Simulation summary

We ran r2SCAN+rVV10 on rev-vdW-DF2 geometries on an ordered monolayer of the alkyne C10H18 (R-C≡CH → RCC* + ½ H2, R = octyl) on bare Cu(111) (4.55 molecules per nm², 1 per cell) (remark: not checked against measurements) and found that its reaction energy per molecule relative to the uncoated surface and gas-phase molecules (negative = favorable) is -1.52 eV and its work function of the bare surface is 4.94 eV.